First-principles data

Q: What does r2SCAN meta-GGA give for fct CoPt?
A: The magnitude of the spin contribution to the cobalt magnetic moment in the presence of SOC is 2.19 Bohr magnetons, the magnitude of the spin contribution to the platinum magnetic moment in the presence of SOC is 0.39 Bohr magnetons and the total spin moment M_spin with spin–orbit coupling (SOC) is 2.44 μB per formula unit.

Task: estimate the r2SCAN meta-GGA result for the neutral vanadium vacancy in Se4V3 [No. 12] (2a position, fractional coordinates 0, 0, 0, vanadium-rich environment).
Answer: formation energy of the unrelaxed defect 2.51 eV and change in net magnetisation 2.8 Bohr magnetons

Task: estimate the r2SCAN+rVV10 with HSE06 band edges result for Ge-site Rh in alpha-GeTe [No. 160] (in the growth regime where the defect forms most readily) (remark: further charges may be stable).
Answer: defect formation energy E^f for a mid-gap Fermi level 1.50 eV

Q: What does HSE06 hybrid DFT give for O-site F paired with the Mg vacancy in MgO (remark: another spin is within 0.1 eV)?
A: The magnetic moment (q = +2) is 3 Bohr magnetons.

Q: What does r2SCAN meta-GGA give for the neutral Mo vacancy in Mo4NbW5 [No. 123] (2g (0, 0, 0.2), molybdenum-rich growth) (remark: ends as W on Mo's site beside a vacancy of W)?
A: The formation energy of the unrelaxed defect is 4.18 eV and the change in net magnetisation is 0.0 Bohr magnetons.

Q: What does HSE06 hybrid DFT give for a S antisite on the Mo site in 2H-MoS2 (remark: The perfect crystal gains by a distortion that a defect or a carrier set off in another calculation, so it is probably unstable at 0 K, and these numbers are for the undistorted form)?
A: The acceptor level (-/0) above E_v is 0.81 eV and the acceptor level (-/0) below E_c is 0.54 eV.

Task: estimate the r2SCAN+rVV10 with HSE06 band edges result for interstitial H in SnO [Pmn21] (in the growth that favours it most).
Answer: defect formation energy E^f for a mid-gap Fermi level 1.17 eV

Task: estimate the r2SCAN meta-GGA result for the (001) surface of scheelite-type KTcO4 [I41/a] (ending in 2 O over KTc, from the bulk band edges).
Answer: valence band maximum below the vacuum level 7.97 eV